Computed values

HISS gives the point defect $\mathrm{Ni_{Si}}$ (site 2 of 3) in Mg$_9$Si$_5$ (space group #176) (1 in every 10 substituted) a DOS within ~0.4 eV of E$_F$ of 0.162 states/eV per atom.
vdW-DF2 gives the point defect $\mathrm{Al_{Si}}$ in MgSnSi$_2$O$_7$ (space group #5) (1 in every 6 substituted) a net spin magnetisation per cell of 1 μ_B and a largest on-site spin moment of 0.391 μ_B.
hybrid DFT (HSE06) predicts that the point defect $\mathrm{Sn_{Sb}}$ (site 3 of 5) in Ga$_4$Al$_2$AsSb$_5$ (space group #156) (1 in every 20 substituted) (remark: doubtful: it includes the strain energy of another functional's geometry) has a substitutional energy of 1.33 eV.
hybrid DFT (HSE06) gives a neutral C vacancy in a sheet of CBiO3 (40-atom cell) (remark: doubtful) an E$_{vac}$ − E$_{VBM}$ of 5.15 eV.